{"formula": "a Si dangling bond (backed by two Ge and one O) near the interface of HfO2/SiO2 on Si0.75Ge0.25(001) strained to Si", "case": "0.4 Å into the Si0.75Ge0.25 from interface 4, the lower (001) face of Si0.75Ge0.25 against SiO2, total charge 0, reaction: Si• + HF → Si-F + H", "xc": "RPBE", "remark": "one path at one site in one model; the released atom ends up bonded, not free; an end point may not be fully relaxed; not checked against measurements", "EFS − E(DB⁰) − E(HF, gas) [eV]": -1.33}